Simulation summary

Calculations on NaLaTe<sub>2</sub> (space group R-3m) with r2SCAN meta-GGA yield an atomic volume of 34.8 Å^3/atom.
Calculations on InAl<sub>4</sub>BiSb<sub>4</sub> (space group Cm) with r²SCAN-L yield an atomic volume of 31.0 Å^3/atom.